Computed values

Crystal, Symmetry, Case, Theory, Remark, Result
(110)-oriented tetragonal Cr3Pd2 surface, No. 139, 5.9 Å thin film, r2SCAN+SOC, doubtful, magnetization M 1.93 μB per atom
monoclinic Pt2AlIn2, No. 8, -, HISS, -, density of electronic states g(E) within roughly 0.4 eV on either side of the Fermi level 0.179 states/eV per atom
PtPd8Sn2, -, "(001) thin film, ~12 Å thick, indexed on the ordered crystal's axes, outermost Pd replaced by Ni", HSE06, -, density of electronic states g(E) within roughly 0.2 eV on either side of the Fermi level 0.395 states/eV per atom; spin polarization near the Fermi level -3.21 %; max. atomic spin moment ms 1.232 μB
(010)-oriented monoclinic Ni3Te2Se4 surface, No. 12, 3.7 Å thin film, r2SCAN, -, density of electronic states g(E) within roughly 0.2 eV on either side of the Fermi level 0.722 states/eV per atom
monoclinic HfAg4Au4, No. 8, -, LDA, -, density of electronic states g(E) within roughly 0.4 eV on either side of the Fermi level 0.477 states/eV per atom
(100)-oriented monoclinic Pt8PdCu2 surface, No. 12, 13.4 Å thin film, HSE06, -, density of electronic states g(E) within roughly 0.2 eV on either side of the Fermi level 0.806 states/eV per atom
trigonal HfZrCN, No. 156, "phosphorus-for-carbon substitution (P_{C}) (site 1 of 3), P doping level: 16.7%", PBEsol, -, density of electronic states g(E) within roughly 0.4 eV on either side of the Fermi level 0.256 states/eV per atom
tetragonal Ta3Mo, No. 129, "neutral missing tantalum atom (v_{Ta}) (next to 4 Mo and 10 Ta), supercell of 32 atoms", optB88-vdW, -, density of electronic states g(E) within roughly 0.4 eV on either side of the Fermi level 1.119 states/eV per atom
VIrGa, -, "(10-10) thin film, ~12 Å thick, indexed on the ordered crystal's axes, outermost Ga replaced by Si", PBEsol, -, magnetization M 0.19 μB per atom
irarsite (IrAsS), P213, -, r2SCAN, -, mean atomic volume 16.4 Å3/atom
monoclinic Na2LaSbTe3S, No. 6, -, r2SCAN, -, formation energy per atom -1.18 eV atom⁻¹
orthorhombic BaScAgS2Se, No. 63, -, PBEsol, -, hole conductivity effective mass (directional harmonic mean) 0.493 m0; Hill-averaged shear modulus GH 17.11 GPa; polycrystalline Young's modulus (Hill) 46.53 GPa; Hill-averaged Poisson ratio 0.360; polycrystalline longitudinal sound velocity 3.871 km s⁻¹
(100)-oriented tetragonal MgIn2Ga2 surface, No. 127, 10.8 Å thin film, PBEsol, -, work function Φ 4.18 eV
K2Li2PbO4, C2/m, "neutral Li interstitial, 27-atom cell", r2SCAN, -, maximum change in position of a host atom 0.249 Å
trigonal Zr3IrRhAuZn3, No. 143, "neutral missing zinc atom (v_{Zn}), supercell of 27 atoms", r2SCAN, -, average nearest-neighbor outward relaxation at the defect site -0.031 Å; maximum change in position of a host atom 0.199 Å
(11-20)-oriented trigonal CaAg2S2 surface, No. 164, 10.3 Å thin film, r2SCAN, -, conduction band minimum below the vacuum level 3.56 eV
tetragonal Mn3Co4Pt, No. 99, "neutral missing platinum atom (v_{Pt}), supercell of 32 atoms", PBEsol, doubtful, average nearest-neighbor outward relaxation at the defect site -0.080 Å; maximum change in position of a host atom 0.095 Å
InGa3AlP3As2, C222, -, PBEsol, doubtful: it relaxed to a cell whose proportions differ from the given one's by over 8%, formation energy per atom -0.34 eV atom⁻¹
monoclinic MnPtSe4, No. 12, -, sX-LDA, not the ground state, max. atomic spin moment ms 4.425 μB
monoclinic La2Ni3Si2, No. 12, -, r2SCAN, -, formation energy per atom -0.61 eV atom⁻¹
monoclinic Be2ZnTe3, No. 9, "neutral zinc antisite on the beryllium site (Zn_{Be}) (site 1 of 2), relative to the pure elements, supercell of 36 atoms", r2SCAN+D4, doubtful: it includes the strain energy of another functional's geometry, defect formation enthalpy ΔHf -0.10 eV
(110)-oriented CsCl-type LaAg surface, No. 221, 8.0 Å thin film, r2SCAN, -, average nearest-neighbour interatomic distance 3.212 Å; slab thickness d between the centres of the outermost atoms 5.370 Å; shortest interatomic distance d_min 3.130 Å
ordered AlP0.5As0.5, -, "(110) thin film, thickness: approx. 8 Å", HISS+SOC, -, conduction band minimum below the vacuum level 4.16 eV
trigonal Nb4V2C3, No. 157, -, MACE-MPA-0 (machine-learned potential), -, bulk modulus K 233 GPa